Q: What does PET-OMat-S (machine-learned potential) give for Hg$_{3}$S$_{4}$Te$_{2}$Zn$_{3}$ [Cm, No. 8]?
A: The E$_{form}$ is -0.35 eV/atom.